Calculated properties

formula & space group & method & result \\
\hline
HgLi₃ & Fm-3m, No. 225 & r²SCAN & electron occupation of the 5d subshell per mercury atom 10; occupied Hg 5d band center relative to the Fermi level -7.53 eV \\
BaCoNiAs2 & I-4m2 & r²SCAN & electron occupation of the 5p subshell per barium atom 6.0; occupied Ba 5p band center relative to the Fermi level -13.96 eV; electron occupation of the 3d subshell per cobalt atom 7.8; occupied Co 3d band center relative to the Fermi level -2.56 eV; electron occupation of the 3d subshell per nickel atom 8.9; occupied Ni 3d band center relative to the Fermi level -2.20 eV \\
AlCrTaO6 & P42nm & r2SCAN+U & electron occupation of the 2p subshell per oxygen atom 5.0; O 2p-band center vs. VBM (occupied states) -3.23 eV \\
CuAsO₄ & C2/c, No. 15 & r²SCAN & electron occupation of the 2p subshell per oxygen atom 4.9; O 2p-band center vs. VBM (occupied states) -2.64 eV \\
Cu₃Na₄KCl₁₂ & Im-3, No. 204 & r²SCAN & electron occupation of the 3p subshell per potassium atom 6.0; occupied K 3p band center relative to the Fermi level -12.70 eV; electron occupation of the 3d subshell per copper atom 9.3; occupied Cu 3d band center relative to the Fermi level -2.47 eV; electron occupation of the 3p subshell per chlorine atom 5.6; occupied Cl 3p band center relative to the Fermi level -2.16 eV \\
SnMnBa₂Se₅ & Cmc2₁, No. 36 & r2SCAN+rVV10 & electron occupation of the 5p subshell per barium atom 6.0; occupied Ba 5p band center relative to the Fermi level -13.20 eV; electron occupation of the 3d subshell per manganese atom 5.3; occupied Mn 3d band center relative to the Fermi level -3.29 eV; electron occupation of the 5s subshell per tin atom 1.3; occupied Sn 5s band center relative to the Fermi level -8.99 eV \\
Mo₄GaSe₄S₄ & F-43m, No. 216 & r²SCAN & electron occupation of the 4s subshell per gallium atom 1.0; Ga 4s-band center vs. VBM (occupied states) -7.91 eV; electron occupation of the 4p subshell per gallium atom 1.8; electron occupation of the 4d subshell per molybdenum atom 5.1; Mo 4d-band center vs. VBM (occupied states) -2.71 eV; electron occupation of the 4p subshell per selenium atom 4.5 \\
YNb3(PO4)6 & R3 & r²SCAN & electron occupation of the 2p subshell per oxygen atom 5.0; O 2p-band center vs. VBM (occupied states) -2.75 eV \\
cesium tetrachlorogallate & Pnma, No. 62 & r2SCAN+rVV10 & electron occupation of the 5p subshell per cesium atom 6.0; Cs 5p-band center vs. VBM (occupied states) -5.53 eV; electron occupation of the 4s subshell per gallium atom 0.8; Ga 4s-band center vs. VBM (occupied states) -7.35 eV; electron occupation of the 4p subshell per gallium atom 1.5; electron occupation of the 3p subshell per chlorine atom 5.5 \\
Na₂CoAsO₇C & P2₁/m, No. 11 & r2SCAN+U & electron occupation of the 3d subshell per cobalt atom 7.1; Co 3d-band center vs. VBM (occupied states) -1.75 eV; electron occupation of the 2p subshell per carbon atom 1.4; C 2p-band center vs. VBM (occupied states) -5.91 eV; electron occupation of the 4s subshell per arsenic atom 0.5; As 4s-band center vs. VBM (occupied states) -8.61 eV \\
NiCuSn2 & P-3m1 & r²SCAN & electron occupation of the 3d subshell per nickel atom 8.9; occupied Ni 3d band center relative to the Fermi level -1.98 eV; electron occupation of the 3d subshell per copper atom 9.7; occupied Cu 3d band center relative to the Fermi level -3.50 eV; electron occupation of the 5s subshell per tin atom 1.5; occupied Sn 5s band center relative to the Fermi level -7.37 eV \\
YMg2Pd2 & I4/mmm & r²SCAN & electron occupation of the 4d subshell per yttrium atom 1.9; occupied Y 4d band center relative to the Fermi level -2.29 eV; electron occupation of the 4d subshell per palladium atom 9.5; occupied Pd 4d band center relative to the Fermi level -3.30 eV \\
WTaO₄ & Cmmm, No. 65 & r2SCAN+U & electron occupation of the 5d subshell per tantalum atom 2.3; Ta 5d-band center vs. VBM (occupied states) -6.31 eV; electron occupation of the 5d subshell per tungsten atom 3.9; W 5d-band center vs. VBM (occupied states) -2.96 eV; electron occupation of the 2p subshell per oxygen atom 4.9; O 2p-band center vs. VBM (occupied states) -5.11 eV \\
La3Ni7Au2 & R-3m & r²SCAN & electron occupation of the 5d subshell per gold atom 9.5; occupied Au 5d band center relative to the Fermi level -5.35 eV \\
Ga₂Ca₂O₂Se₃ & P-3m1, No. 164 & r2SCAN+rVV10 & electron occupation of the 4s subshell per gallium atom 0.9; Ga 4s-band center vs. VBM (occupied states) -8.26 eV; electron occupation of the 4p subshell per gallium atom 1.1; Ga 4p-band center vs. VBM (occupied states) -4.92 eV; electron occupation of the 2p subshell per oxygen atom 5.1; O 2p-band center vs. VBM (occupied states) -4.09 eV \\
La3InSb & Fmmm & r2SCAN+rVV10 & electron occupation of the 5d subshell per lanthanum atom 2.2; occupied La 5d band center relative to the Fermi level -1.77 eV; electron occupation of the 4f subshell per lanthanum atom 0.2; occupied La 4f band center relative to the Fermi level -1.26 eV; electron occupation of the 5s subshell per indium atom 1.1; occupied In 5s band center relative to the Fermi level -5.45 eV \\
Rb₆Cl₅F & C2/m, No. 12 & r2SCAN+rVV10 & electron occupation of the 4p subshell per rubidium atom 6.0; Rb 4p-band center vs. VBM (occupied states) -8.20 eV; electron occupation of the 3p subshell per chlorine atom 5.8; Cl 3p-band center vs. VBM (occupied states) -0.37 eV; electron occupation of the 2p subshell per fluorine atom 5.8; F 2p-band center vs. VBM (occupied states) -0.77 eV \\
C₄H₁₂BN & P-1, No. 2 & r2SCAN+rVV10 & electron occupation of the 2p subshell per nitrogen atom 3.9; N 2p-band center vs. VBM (occupied states) -5.96 eV \\
BiLa₂Rb₃Se₆ & C2/m, No. 12 & r2SCAN+rVV10 & electron occupation of the 4p subshell per rubidium atom 6.0; Rb 4p-band center vs. VBM (occupied states) -10.16 eV; electron occupation of the 5d subshell per lanthanum atom 1.7; electron occupation of the 4f subshell per lanthanum atom 0.2; La 4f-band center vs. VBM (occupied states) -0.56 eV; electron occupation of the 6s subshell per bismuth atom 2.0 \\
LaCu2Au4 & I4/mmm & r²SCAN & electron occupation of the 5d subshell per lanthanum atom 2.3; occupied La 5d band center relative to the Fermi level -3.49 eV; electron occupation of the 4f subshell per lanthanum atom 0.2; occupied La 4f band center relative to the Fermi level -3.05 eV; electron occupation of the 3d subshell per copper atom 9.8; occupied Cu 3d band center relative to the Fermi level -2.31 eV \\
Cu₄Y₃Ca & R-3m, No. 166 & r²SCAN & electron occupation of the 4d subshell per yttrium atom 2.3; occupied Y 4d band center relative to the Fermi level -1.88 eV; electron occupation of the 3d subshell per copper atom 9.7; occupied Cu 3d band center relative to the Fermi level -3.07 eV \\
Ce₂O₂IBr & P4mm, No. 99 & r2SCAN+U & electron occupation of the 5d subshell per cerium atom 1.2; Ce 5d-band center vs. VBM (occupied states) -4.45 eV; electron occupation of the 4f subshell per cerium atom 1.2; Ce 4f-band center vs. VBM (occupied states) -0.51 eV; electron occupation of the 2p subshell per oxygen atom 4.7; O 2p-band center vs. VBM (occupied states) -4.16 eV \\
CrZnTlSe₃ & P2₁/m, No. 11 & r²SCAN & electron occupation of the 6s subshell per thallium atom 1.9; Tl 6s-band center vs. VBM (occupied states) -5.06 eV; electron occupation of the 6p subshell per thallium atom 0.9; electron occupation of the 3d subshell per zinc atom 10; Zn 3d-band center vs. VBM (occupied states) -7.32 eV; electron occupation of the 3d subshell per chromium atom 4.7 \\
Y3GaO6 & Cmc21 & r²SCAN & electron occupation of the 2p subshell per oxygen atom 4.9; O 2p-band center vs. VBM (occupied states) -1.72 eV \\
AgLiI₂ & P3m1, No. 156 & r2SCAN+rVV10 & electron occupation of the 4d subshell per silver atom 9.9; Ag 4d-band center vs. VBM (occupied states) -2.81 eV; electron occupation of the 5p subshell per iodine atom 5.6; I 5p-band center vs. VBM (occupied states) -2.22 eV \\
VLuF₇ & P2₁/m, No. 11 & r2SCAN+U & electron occupation of the 5d subshell per lutetium atom 0.9; Lu 5d-band center vs. VBM (occupied states) -4.50 eV; electron occupation of the 4f subshell per lutetium atom 14; Lu 4f-band center vs. VBM (occupied states) -1.97 eV; electron occupation of the 3d subshell per vanadium atom 2.7; V 3d-band center vs. VBM (occupied states) -4.00 eV \\
bismuth titanium niobate & P2₁, No. 4 & r²SCAN & electron occupation of the 4d subshell per niobium atom 2.5; Nb 4d-band center vs. VBM (occupied states) -3.91 eV; electron occupation of the 2p subshell per oxygen atom 4.9; O 2p-band center vs. VBM (occupied states) -2.52 eV \\
iron orthoniobate & C2/m, No. 12 & r2SCAN+U & electron occupation of the 3d subshell per iron atom 5.6; Fe 3d-band center vs. VBM (occupied states) -5.49 eV; electron occupation of the 4d subshell per niobium atom 2.5; Nb 4d-band center vs. VBM (occupied states) -3.73 eV; electron occupation of the 2p subshell per oxygen atom 5.0; O 2p-band center vs. VBM (occupied states) -2.55 eV \\
In₅Au₃Sr₂ & Cmc2₁, No. 36 & r²SCAN & electron occupation of the 5d subshell per gold atom 9.6; occupied Au 5d band center relative to the Fermi level -4.88 eV; electron occupation of the 5s subshell per indium atom 1.4; occupied In 5s band center relative to the Fermi level -5.37 eV; electron occupation of the 5p subshell per indium atom 2.3; occupied In 5p band center relative to the Fermi level -2.79 eV \\
AlMnKF₆ & Pnma, No. 62 & r2SCAN+U & electron occupation of the 2p subshell per fluorine atom 5.7; F 2p-band center vs. VBM (occupied states) -4.56 eV \\
CdNa₄Ge₂Se₆ & C2, No. 5 & r²SCAN & electron occupation of the 4d subshell per cadmium atom 10; Cd 4d-band center vs. VBM (occupied states) -7.68 eV; electron occupation of the 4s subshell per germanium atom 1.3; Ge 4s-band center vs. VBM (occupied states) -8.91 eV; electron occupation of the 4p subshell per germanium atom 2.4; electron occupation of the 4p subshell per selenium atom 4.9 \\
AlRb₃F₆ & C2/m, No. 12 & r²SCAN & electron occupation of the 4p subshell per rubidium atom 6.0; Rb 4p-band center vs. VBM (occupied states) -7.16 eV; electron occupation of the 3p subshell per aluminum atom 0.5; Al 3p-band center vs. VBM (occupied states) -2.46 eV; electron occupation of the 2p subshell per fluorine atom 5.8; F 2p-band center vs. VBM (occupied states) -1.18 eV \\